DFT results

DFT-HSE06 run on 3C-silicon carbide, Zn_Si defect (remark: a charge may not be stable) finished: full width at half maximum of the emission band at 300 K for hole capture at charge -2 = 0.36 eV